DFT results

hydroxylated α-cristobalite SiO2(101) with 4.9 single silanols per nm², reaction O-Mo(NtBu)2(NMe2)* → O-Mo(NtBu)(NMe2)(NH)* + Me2C=CH2 (alkene elimination; following O-H* + Mo(NtBu)2(NMe2)2 → O-Mo(NtBu)2(NMe2)* + HNMe2; the grafted Mo is bonded to one O of the surface), slab model with a 1.63 nm² lateral cell by r²SCAN+rVV10 (remark: not checked against measurements; a lower path may exist) -> E_a (relative to an intermediate) 2.20 eV, reverse barrier from an intermediate 0.83 eV, overall barrier height, largest energy difference between any state and a later, higher one, counting desorption 2.24 eV